Simulation summary

Task: estimate the r²SCAN+rVV10 result for the etch step (*N)2(*NH)Si(NH2) + HF(g) + H2O(g) → (*N)(*NH)SiF(NH2) + *NH + H2O(g) (HF breaking the Si-N back bond (to *N), with H2O as the proton's relay) on amorphous Si3N4 slab bearing 4.3 NH2 and 4.3 NH per square nanometer of surface (at the Si that starts bonded to N at 1.71, N at 1.71, N at 1.81 and N at 1.85 Å, whose 1.81 Å bond breaks, 1.16 nm² cell) (remark: not checked against measurements; one patch of a glass that a learned potential made; one site of one small amorphous model; the surface is metastable, as it has a lower form).
Answer: E_coads (both molecules before reaction, negative when bound) -1.74 eV and energy of reaction for the most favourable site examined, with reactants and products at infinite separation -2.28 eV

Task: estimate the HSE06-D3(BJ)//r²SCAN+rVV10 result for the reaction Cr(CO)6 → Cr(CO)5* + CO (neutral ligand's displacement) on hydroxylated monoclinic-phase HfO2 (-111), OH site density 2.3 per nm² terminal plus 2.3 per nm² bridging (1.31 nm² cell) (remark: not checked against measurements; the barrier may be largely the molecule's release from another site).
Answer: transition-state energy relative to the separated reactants 0.64 eV and reverse activation barrier measured from the adsorbed final state 1.16 eV

Task: estimate the ωB97M-V/C-PCM//B3LYP-D4 result for the Si(OH)3-NHSiH3 + H3PO4 reaction in water (Si–N bond breaking, silicon nitride cluster model) (2 further explicit waters, etchant at 1 mol/L, associative path) (remark: this method missed its lab check).
Answer: Gibbs free energy of association of the separated reactants into the reactant complex at 25 °C 21.5 kJ mol⁻¹, Gibbs free energy of the first transition state (Si-O bond formation) relative to the separated reactants at 25 °C 35.3 kJ mol⁻¹, free energy ΔG of the reaction intermediate referenced to infinitely separated reactants (adduct, 25 °C) 2.5 kJ mol⁻¹, Gibbs free energy change ΔG on going from the separated reactants to the second TS (Si–N scission) at 25 °C 13.8 kJ mol⁻¹ and product-complex free energy at 25 °C, referenced to the free reactants -36.9 kJ mol⁻¹

Q: What does HISS give for a regular Si atom (as a self-trapping site) near the interface of amorphous SiO2 on amorphous InGaZnO4 (0.4 Å into the amorphous SiO2 from interface 2, at a site bonded to 4 O, Fermi level at the VBM of amorphous InGaZnO4) (remark: one site in one model; not checked against measurements)?
A: The E_form in charge state q = 0, referenced to the as-built neutral configuration is 0.00 eV.

Task: estimate the ωB97M-V//ωB97X-D3(BJ) result for the gas-phase ligand exchange In(CH3)3 + SiCl(CH3)3 → In(CH3)2Cl + Si(CH3)4.
Answer: quantum tunnelling correction factor at 100 °C from the Eckart model for the highest transition state 1, quantum tunnelling correction factor at 200 °C from the Eckart model for the highest transition state 1, quantum tunnelling correction factor at 300 °C from the Eckart model for the highest transition state 1 and quantum tunnelling correction factor at 400 °C from the Eckart model for the highest transition state 1

Task: estimate the r²SCAN ΔSCF on r²SCAN+rVV10 geometries result for a C atom (bonded to 3 H and N; one of 4 alike) of intact adsorbed Hf(NEtMe)4 on bare TiN (100) substrate (coverage 0.56 per nm²) (remark: not checked against measurements; the hole is probably overscreened in this small cell).
Answer: core-level C 1s binding-energy shift (relative to C bonded to 3 H and N in gaseous Hf(NEtMe)4, a mean over 4 such atoms, after adding the adsorbate-free surface's work function) -1.52 eV and final-state (screening) part of the C 1s shift (relative to C bonded to 3 H and N in gaseous Hf(NEtMe)4, a mean over 4 such atoms, after adding the adsorbate-free surface's work function) -1.84 eV

Q: What does r²SCAN+rVV10 give for polar orthorhombic (Pca21) Hf0.75Zr0.25O2 with Si on 6.25% of the cation sites (stress-free, one quasi-random Hf23Zr7Si2O64 cell, uniform polarization reversal through the tetragonal structure) (remark: this method missed its lab check; the path passes a structure below both polar states; the tetragonal structure is distorted; real films switch at far lower fields)?
A: The intrinsic coercive field from the maximum slope of the switching path, forward is 35.7 MV/cm and the intrinsic switching field from the maximum slope of the energy path, backward is 10.3 MV/cm.

Q: What does r2SCAN meta-GGA give for In at the coincidence interface between Ru(0001) and β-Si3N4(0001) (one solute atom per 1.58 nm², matched at 25:3 surface cells, rotated by 30°, Si3N4 strained by 2.6% and 2.6%) (remark: not checked against measurements; an idealized interface, with no sites tried inside the Si3N4; may not be fully relaxed; the fracture surfaces are metastable)?
A: The surface segregation energy E_seg^surf relative to substitution in bulk Ru, solute on the Ru fracture surface (negative if bound) is -2.66 eV.

Q: What does DFT (PBEsol) give for a copper-for-tin substitution in rutile SnO2 in P4_2/mnm (charge -1, 2 unpaired electrons)?
A: The Cu self-force constant along the softest principal axis is 11.8 eV/Å², the on-site force constant of Cu along the intermediate principal axis is 12.2 eV/Å² and the Cu self-force constant along the stiffest principal axis is 17.8 eV/Å².

Q: What does rev-vdW-DF2 give for the 2D heterojunction of monolayer PtSe2 and polar α-In2Se3-structured monolayer In2Te3 (2×2 on √3×√3 cells, rotated by 30°, the polar layer strained to fit, the polar layer's dipole towards PtSe2, which lies on its fourfold side) (remark: not checked against measurements)?
A: The conduction band offset ΔEc (PtSe2 minus polar layer) is -0.353 eV and the conduction-band minimum (CBM) energy of PtSe2, with the vacuum level below the polar layer set to zero is -5.200 eV.

Task: estimate the HSE06-D3(BJ)//r²SCAN+rVV10 result for the reaction Sn (adatom) + Si (top layer) → Sn (top layer) + Si (adatom) (an adatom's exchange into the top layer) on clean Si0.5Ge0.5(001)-(2×1) strained to Si (−2.0%) (2.36 nm² cell) (remark: not checked against measurements; a structure isn't fully relaxed; one random arrangement of the alloy).
Answer: Ea 1.85 eV and barrier for the reverse reaction 1.06 eV

Task: estimate the HSE06 ΔSCF result for a Si atom (bonded to 4 Si at 2.34 to 2.60 Å; 2.1 Å from the defect's centre; 7.7 Å into the Si0.5Ge0.5 from the other interface) at a Ge vacancy (charge -2; 7.8 Å into the Si0.5Ge0.5 from the interface) in a stack of fully strained Si0.5Ge0.5 on Si(001) (remark: atoms' shifts narrowly missed their lab check; one small model of the interface; the frozen core made Si's shifts 12% too large in test molecules).
Answer: EB(Si 2p, with defect) − EB(Si 2p, same atom without defect) -0.72 eV

Q: What does HSE06 on r²SCAN geometries give for an O atom (bonded to 3 Ga at 1.85 to 1.93 Å) in amorphous In-Ga oxide (In:Ga = 1:2) (defect-free, quenched sample 5) (remark: such values missed their lab check; a learned potential made the glass)?
A: The C_Q(¹⁷O) is 4.36 MHz.

Task: estimate the HSE06 hybrid DFT result for a silver-for-silicon substitution in α-quartz SiO2 in P3_221 (charge +1, spin 1, about C1 symmetry, nucleus: O with 1 Si at 1.70 Å and 1 Ag at 2.23 Å, 2.94 Å from the atom with the most spin) (remark: a lower, rearranged state exists; may be spin-contaminated).
Answer: Np↑ − Np↓ in the atom's PAW sphere 0.715 electrons

Q: What does HSE06 hybrid DFT give for an O vacancy near the interface of SiO2 on 4H-SiC(11-20) (1.2 Å into the amorphous SiO2 from interface 1, total charge 0, reaction: Si-Si + H2 → Si-H + H-Si) (remark: one path at one site in one model; not checked against measurements)?
A: The forward activation energy is 1.60 eV, the reverse energy barrier is 2.21 eV and the total-energy change from initial to final state is -0.61 eV.

Task: estimate the G0W0@ωB97X-D3(BJ)//ωB97X-D3(BJ) result for gaseous Se(OH)(OMe) (name: hydroxo(methoxo)selenium).
Answer: binding energy of occupied level 7, counted from the highest, with levels of like energy grouped 16.0 eV and binding energy of occupied level 8, counted from the highest, with levels of like energy grouped 17.3 eV

Task: estimate the r²SCAN+rVV10 on rev-vdW-DF2 geometries result for an ordered monolayer of the phosphonic acid C8H19O3P (R-PO(OH)2 → RPO3H* + ½ H2, R = octyl) on clean palladium (111) surface (3.81 molecules per nm², 1 per cell) (remark: not checked against measurements; r2SCAN+rVV10's magnetism here may be an artefact).
Answer: bare-substrate work function 5.33 eV

Q: What does r²SCAN+rVV10 give for the reaction Ga-O + NH3 → Ga-NH2 + H-O of one molecule with one Ga-O bond in Ga2O3 glass (at one 1.79 Å bond picked for a low transition state and for a low product, with the attacked Ga bonded to 4 O, and the leaving O to 2 Ga at an angle of 103° to the bond) (remark: not checked against measurements; a learned potential made the glass; other bonds change too; the search is unsure in glasses with a metal; includes a lasting rearrangement of the glass)?
A: The energy of the unreacted molecule adjacent to the bond vs. the isolated molecule and guest-free glass is -1.17 eV.

Q: What does DFT (PBEsol) give for a 3-atom platinum nucleus on the surface of monolayer MoTe2 (unreacted with the surface) (remark: the same calculation in r2SCAN+rVV10 missed its lab check)?
A: The energy change on going from the flat-lying to the heaped or upright form is 0.20 eV.

Q: What does ωB97M-V//r²SCAN+rVV10 give for a neutral B atom on Al's site in clean AlN(000-1)-(2×2) with Al adatoms (1.00 nm² cell) (remark: r2SCAN+rVV10 missed its lab check)?
A: The segregation energy from the sixth atomic layer to an adatom site, negative if favourable is -1.65 eV, the total-energy difference E_2nd layer − E_6th layer is -0.91 eV and the energy of the atom in the fourth layer relative to the sixth layer is -0.13 eV.

Q: What does harmonic transition-state theory on rev-vdW-DF2 give for the reaction SiBrCH3* → SiCH3* + Br* on W(110) (remark: this method missed its lab check on barriers; no saddle, as the path falls straight to the products)?
A: The log10 of the rate constant of the forward reaction in s⁻¹ at 200 °C is 12.0, the log10 of the rate constant of the forward reaction in s⁻¹ at 300 °C is 12.3, the log10 of the rate constant of the forward reaction in s⁻¹ at 400 °C is 12.4 and the log₁₀(k_−1/s⁻¹), reverse step, per site with θ = 1 for each reacting adsorbate, T = 300 °C is -23.8.

Q: What does HSE06 ΔSCF on r²SCAN geometries give for a-GaZnO (Ga:Zn = 1:1) (defect-free, quenched sample 6) (remark: such values missed their lab check; a learned potential made the glass)?
A: The change in the mean core-level separation Eb(O 1s) − Eb(Ga 2p) compared with the β-Ga2O3 crystal is -0.07 eV and the Δ[EB(O 1s) − EB(Zn 2p)] (mean binding energies, relative to crystalline ZnO) is -0.13 eV.

Q: What does PBEsol on HSE06 geometries give for an In vacancy with added 2 H (charge +1; 1.5 Å into the amorphous In3GaZn2O8 from the interface; nearest its centre are Zn at 1.3 Å, O at 1.3 Å and H at 1.6 Å) in a stack of a-Al2O3-coated a-In3GaZn2O8 (remark: atoms' shifts narrowly missed their lab check; one small model of the interface; includes a wider rearrangement of the stack)?
A: The In 3d ΔBE due to the defect (initial state, single atom, r = 2.9 Å from the defect centre) is 0.29 eV, the O 1s ΔBE due to the defect (initial state, single atom, r = 3.0 Å from the defect centre) is 0.38 eV, the Al 2p ΔBE due to the defect (initial state, single atom, r = 3.1 Å from the defect centre) is 0.31 eV, the In 3d ΔBE due to the defect (initial state, single atom, r = 3.4 Å from the defect centre) is 0.27 eV, the O 1s ΔBE due to the defect (initial state, single atom, r = 3.7 Å from the defect centre) is 0.21 eV and the O 1s ΔBE due to the defect (initial state, single atom, r = 3.8 Å from the defect centre) is -0.32 eV.

Q: What does DLPNO-CCSD(T)/CBS//B3LYP-D4 plus ωB97M-V/SMD solvation give for F⁻ attack on a Si(OSiH3)F2-OSiH3 cluster representing SiO2 with Si–O bond rupture in aqueous medium (no further explicit waters, etchant at 1 mol/L, associative path) (remark: this method missed its lab check; the change with temperature is unreliable; rough, as its top isn't a saddle; with so few waters the barrier may be far off)?
A: The log10 of the Eyring rate constant per bond (s⁻¹) at 80 °C and 1 M etchant is -4.1.